Task: estimate the PW6B95-D3(BJ)//ωB97X-D3(BJ) result for the reactant-complex minimum on the gas-phase potential energy surface for the protolysis WBr₅ + (CH₃)₂NNH₂ → W(CH₃N(CH₃)NH)Br₄ + HBr (spin doublet) (remark: not checked against measurements; strong spin-orbit coupling is left out).
Answer: relative enthalpy ΔH at 298 K (isolated reactants taken as zero) -109.3 kJ/mol

Q: What does ωB97M-V//ωB97X-D3(BJ) give for the reactant complex of the gas-phase ligand exchange MoCp2Cl2 + AlH3 → MoHCpCl2 + AlH2Cp (singlet) (remark: not checked against measurements)?
A: The relative enthalpy ΔH at 298 K (isolated reactants taken as zero) is -111.7 kJ/mol.

Task: estimate the PW6B95-D3(BJ)//ωB97X-D3(BJ) result for an intermediate of the gas-phase ligand exchange TiHF3 + AlH3 → TiH2F2 + AlH2F (singlet, with both the old and the new bonds) (remark: not checked against measurements).
Answer: relative enthalpy ΔH at 298 K (isolated reactants taken as zero) -113.9 kJ/mol

Q: What does r²SCAN-D4//ωB97X-D3(BJ) give for the prereaction complex for the ligand exchange VOCl₃(g) + AlI₃(g) → VOCl₂I(g) + AlClI₂(g) (spin-zero state) (remark: not checked against measurements)?
A: The relative enthalpy ΔH at 298 K (isolated reactants taken as zero) is -67.6 kJ/mol.

Q: What does ωB97M-V//ωB97X-D3(BJ) give for the product complex of the gas-phase protolysis Nb((CH3)3CN)(N(CH3)2)3 + CH3OH → Nb((CH3)3CN)(N(CH3)2)2(CH3O) + HN(CH3)2 (spin-zero state) (remark: not checked against measurements)?
A: The relative enthalpy ΔH at 298 K (isolated reactants taken as zero) is -107.8 kJ/mol.

Task: estimate the ωB97M-V//ωB97X-D3(BJ) result for the product complex of the gas-phase ligand exchange MoO2(acac)2 + SiH(CH3)3 → MoH(O)2(acac) + Si(CH3)3(OC(CH3)(CHC(CH3)(O))) (singlet; acac: acetylacetonate) (remark: not checked against measurements).
Answer: relative enthalpy ΔH at 298 K (isolated reactants taken as zero) -11.3 kJ/mol

Q: What does PW6B95-D3(BJ)//ωB97X-D3(BJ) give for the entrance-channel complex of the gas-phase WCl₅ + GeH₃ → WCl₄ + GeH₃Cl abstraction (triplet electronic state) (remark: not checked against measurements; strong spin-orbit coupling is left out)?
A: The relative enthalpy ΔH at 298 K (isolated reactants taken as zero) is -25.6 kJ/mol.

Task: estimate the PW6B95-D3(BJ)//ωB97X-D3(BJ) result for an intermediate in the gas-phase ligand-exchange reaction ReF₆ + Al(CH₃)₂Cl → ReClF₅ + Al(CH₃)₂F (multiplicity 2, with the old bond retained and the new bond formed) (remark: not checked against measurements; strong spin-orbit coupling is left out).
Answer: relative enthalpy ΔH at 298 K (isolated reactants taken as zero) -34.7 kJ/mol

Q: What does PW6B95-D3(BJ)//ωB97X-D3(BJ) give for the reactant complex of the gas-phase protolysis Ni(EtCp)2 + HCOOH → Ni(EtCp)(HCOO) + EtCpH (triplet; EtCpH: 1-ethylcyclopentadiene) (remark: not checked against measurements)?
A: The relative enthalpy ΔH at 298 K (isolated reactants taken as zero) is -25.1 kJ/mol.

Task: estimate the PBE0-D3(BJ)//ωB97X-D3(BJ) result for the product complex of the vapor-phase ligand redistribution PtH(CH₃)(CO)₂ + AlH₃ → PtH₂(CO)₂ + AlH₂(CH₃) (spin-zero state) (remark: not checked against measurements).
Answer: relative enthalpy ΔH at 298 K (isolated reactants taken as zero) -132.2 kJ/mol

Task: estimate the r²SCAN-D4//ωB97X-D3(BJ) result for the reactant complex of the gas-phase protolysis Ga(OH)F2 + H2O → Ga(OH)2F + HF (singlet) (remark: not checked against measurements).
Answer: relative enthalpy ΔH at 298 K (isolated reactants taken as zero) -94.6 kJ/mol

Task: estimate the r²SCAN-D4//ωB97X-D3(BJ) result for the product complex of the gas-phase reaction CoCp(CO)2 + SiH(OSiH3)3 → CoH(CO)2 + Si(OSiH3)3(cyclo[CHCHCHCHCH]) (singlet; second reactant: a molecular model of a hydride; surface modeled: silica) (remark: not checked against measurements).
Answer: relative enthalpy ΔH at 298 K (isolated reactants taken as zero) 58.5 kJ/mol